{"formula": "substitutional defect O_S in an unsupported 2H-MoS2 sheet one monolayer thick", "xc": "HSE06 hybrid DFT", "remark": "a lower bound, as the guest's own compounds aren't counted; not checked against measurements", "formation energy of the neutral defect under Mo-rich conditions, with μ_O referenced to O2 gas [eV]": -2.48, "formation energy of the neutral defect under S-rich conditions, with μ_O referenced to O2 gas [eV]": -1.01}